{"formula": "Pb4Se3Te", "sg": "Cmmm", "case": "neutral interstitial lead, 32-site supercell, all Δμ = 0 relative to the elemental phases", "xc": "DFT-LDA", "remark": "doubtful: it includes the strain energy of another functional's geometry", "formation energy E_f [eV]": 1.44}
{"formula": "Ge2SnTe4 (110) surface", "sg": "C2/m", "case": "3.9 Å slab", "xc": "r²SCAN", "surface energy γ [J/m2]": 0.23}
{"formula": "Ca2BiAs", "sg": "P4/mmm", "case": "(110) surface, 10.0 Å film", "xc": "r2SCAN+SOC", "remark": "doubtful", "DOS within ~0.2 eV of E_F [states/eV per atom]": 0.711}
{"formula": "CuInS2 (110) surface", "sg": "Pnma", "case": "9.2 Å slab", "xc": "r²SCAN", "ionization potential [eV]": 5.68, "measured": "CuInS2 (I-42d): ionisation energy = 5.05 eV"}